Computed values

compound	functional	remark	inverse interfacial capacitance density at fixed ionic positions [m²/F]	EOT increase with ions held fixed [Å]
orthorhombic SrHfO3(001) grown on cubic NiAl(110)	r2SCAN+rVV10	an idealized interface; this method failed its lab check	0.7	0.2
Pnma YF3(111) on Fm-3m Rh(110)	r2SCAN+rVV10	an idealized interface; this method failed its lab check	1.5	0.5
SiO2(100) [P41212] grown on fcc Al(110)	r2SCAN+rVV10	an idealized interface; this method failed its lab check	2.1	0.7
P21/c La2SiO5(010) on P42/mnm IrO2(110)	r2SCAN+rVV10	an idealized interface; this method failed its lab check	2.3	0.8
fluorite CaF2(110) grown on cubic FeCo(110)	r2SCAN+rVV10	an idealized interface; this method failed its lab check	0.5	0.2
P4/nmm LaOBr(001) on P4/mmm TiAl(110)	r2SCAN+rVV10	an idealized interface; this method failed its lab check	-0.8	-0.3
tetragonal LaOCl(001) grown on hexagonal WN(10-10)	r2SCAN+rVV10	an idealized interface; this method failed its lab check	7.0	2.4
perovskite YScO3(001) grown on fcc Ag(110)	r2SCAN+rVV10	an idealized interface; this method failed its lab check	1.1	0.4
Fm-3m BaF2(111) on Fm-3m TaC(100)	r2SCAN+rVV10	an idealized interface; this method failed its lab check	0.5	0.2
Fm-3m SrF2(110) on Fm-3m Cu(110)	r2SCAN+rVV10	an idealized interface; this method failed its lab check	1.8	0.6
rhombohedral Al2O3(0001) grown on cubic Fe(111)	r2SCAN+rVV10	an idealized interface; this method failed its lab check	0.6	0.2
Pnma SrZrO3(101) on P63/mmc Ru(10-10)	r2SCAN+rVV10	an idealized interface; this method failed its lab check	-2.3	-0.8